First-principles data

| Formula | Space group | System | Functional | Electron effective mass m* [mₑ] | measured |
|---|---|---|---|---|---|
| alpha-Si3N4 | P31c | -1.2% uniaxial strain along [0001] | GFN1-xTB (tight binding) | 0.85 | Si3N4 (amorphous): electron mass = 0.5 m_e (film, approximate value) |
| gallium aluminum nitride Ga$_2$AlN$_3$ | Imm2, orthorhombic | -1% uniaxial strain along [010] | DFT-r2SCAN | 0.23 | - |
| Y2TaNbO8 | C2 | +1.5% uniaxial strain along [001] | DFT-PBE | 3.18 | - |
| scandium aluminum gallium oxide ScAlGa$_2$O$_6$ | R3, rhombohedral | - | DFT-r2SCAN | 0.39 | - |